orthorhombic Ti2Ta2Zn (space group Fmmm), (100)-oriented surface, 5.2 Å film | LDA | density of states within about 0.2 eV of the Fermi level: 1.291 states/eV per atom
Zr2CoS4 (space group Cm), (010) surface, 8.9 Å film | HSE12s | net moment: 0.22 μB per atom
tetragonal Sc5Sb4Te (space group I4/m) | GAM (remark: doubtful: it includes the strain energy of another functional's geometry) | energy of formation: -0.45 eV per atom
rhombohedral ordered Mg0.8Zn0.2Se (space group R3m), (11-20)-oriented surface, 4.1 Å film | PET-OMat-S (machine-learned potential) | surface energy: 0.34 J/m²
orthorhombic VCoNi2Si5 (space group Imm2), (010)-oriented surface, 7.6 Å film | HSE06 | density of states within about 0.2 eV of the Fermi level: 0.336 states/eV per atom
MgSnP, film, in (10-11) orientation,, about 8 Å thick (on the ordered crystal's own axes), with Ge for the outermost Sn | LDA | density of states within about 0.2 eV of the Fermi level: 0.450 states/eV per atom
monoclinic ordered CuGaSe0.5Te1.5 (space group Cm) | MACE-MPA-0 (machine-learned potential) | energy of formation: -0.33 eV per atom
cubic ordered RhCoHgAl0.75Ga0.25 (space group P-43m) | MACE-MPA-0 (machine-learned potential) | bulk modulus: 166 GPa
rhombohedral CaGeO3 (space group R-3), (11-20)-oriented surface, 10.3 Å film | vdW-DF3-opt2 | ionization potential: 6.42 eV
aluminate sodalite Sr4Al6O12S, Sn at the Al position, 1 in 12 | evGW0@r2SCAN | computed widest gap near the Fermi level: 3.170 eV | computed gap between filled and empty levels: 1.945 eV
rhombohedral YTiO3 (space group R3c) | HSE06 | energy of formation: -3.39 eV per atom
tetragonal SrAu2ZnGa (space group I-4m2), In at the Ga position, 1 in 5 | HSE06 | substitution energy: 0.09 eV
hexagonal Nb2CoNi3 (space group P63/mmc) | HISS | density of states within about 0.4 eV of the Fermi level: 0.413 states/eV per atom | spin polarisation near the Fermi level: 1.06 % | largest spin moment on one atom: 2.042 μB
rhombohedral ScMn3Ni6Cu6 (space group R3) | PET-OMat-S (machine-learned potential) | shear modulus (Hill average): 36.14 GPa | Young's modulus (Hill average): 99.26 GPa | highest zone-centre vibration of the computed cell: 317.3 cm⁻¹ | energy of mixing from Sc2Ni3Cu3 and Mn2Ni3Cu3 in the R32 structure: -2.165 meV/atom | Poisson's ratio (Hill average): 0.373 | longitudinal speed of sound in a polycrystal: 4.775 km/s
orthorhombic Ni5Si2 (space group Cccm) | PBEsol (remark: without LO-TO splitting) | top optical phonon: 421 cm⁻¹
tetragonal Y3ScAl4 (space group P4/mmm) | r²SCAN | lattice constant a: 3.532 Å | lattice constant c: 14.32 Å